DFT results

formula; symmetry; functional; remark; net magnetization [Bohr magnetons per atom]
rhombohedral Zr₃Sb₂N₂; R3̄m; r²SCAN; -; 0.00
Mg2HfV2O6; Pnma; r2SCAN+U; -; 0.00
rhombohedral LiNi₁₂IrO₁₄; R3̄; r2SCAN+U; -; 0.00
hexagonal Ta₄B₂C₃; P6̄m2; r²SCAN; -; 0.00
monoclinic HoMo₂SbO₉; C2/c; r²SCAN; 4f moments left out; 0.00
Ca7CuMg16F48; C2/m; r2SCAN0; the magnetic order is undecided; 0.01
rhombohedral Ra₃Mo₂O₉; R3̄m; r2SCAN+U; -; 0.00
trigonal Ba₆HfSn₅O₁₈; P3̄m1; HSE; -; 0.00
cubic Bi₂CdS₄; Fd3̄m; r2SCAN+rVV10; -; 0.00
rhombohedral YBO₃; R3̄c; r²SCAN; -; 0.00
trigonal Ga₁₆As₁₅I; P3m1; r2SCANh; -; 0.00
rhombohedral CHP; R3m; r2SCAN+rVV10; -; 0.00
Cu6Te2Se; P-3m1; r²SCAN; -; 0.00
rhombohedral Pb₂Se₃; R3̄m; r2SCAN+rVV10; -; 0.00
MnGaN2; P-4m2; r²SCAN; -; 1.00
trigonal Hf₆Cd₄Tl₂N₃; P3m1; r²SCAN; -; 0.00
trigonal Sr₂Pd₆Si; P3̄m1; r²SCAN; -; 0.00
orthorhombic Sr₃In₂O₅Cl₂; Cmc2₁; r2SCAN+rVV10; -; 0.00
orthorhombic NaBiCd₄O₄(BO₃)₂; Pnma; r²SCAN; -; 0.00
Li3BiO4; P2/c; r2SCAN+rVV10; -; 0.00
trigonal Mg₂CdF₆; P3̄1m; GGA-PBEsol; -; 0.00
triclinic Cs₂RuIr₃SiAs₃; P1; r²SCAN; -; 0.00
orthorhombic La₃InTe₅; Cmcm; r2SCAN+rVV10; -; 0.00
trigonal Zr₅Tl₄C₄; P3̄m1; r²SCAN; -; 0.00